First-principles data

[r2SCAN+rVV10] monoclinic Ce2 K3 Sc1 Se6 in C2/m, no. 12: nearest-neighbour bond length d(Sc–Se) = 2.78 angstrom, nearest-neighbour bond length d(Ce–Se) = 2.97 angstrom, nearest-neighbour bond length d(K–Se) = 3.24 angstrom